Computed values

r2SCAN predicts that near-interfacial V_O defect with one N atom added, a-ZrO₂ on a-Al₂O₃ (0.1 Å into the a-Al₂O₃ from interface 1) (remark: one site in one model; the glass itself may hold the carrier; the passivant doesn't stay bonded at the defect; a nearby site is lower; a lower state of another sort isn't counted; includes a wider rearrangement of the stack; an unsure charge correction; its depth differs with its charge; the same calculation in HSE06 missed its lab check) has an E(+5/+4) − E_V, with E_V of amorphous ZrO₂ of 0.33 eV.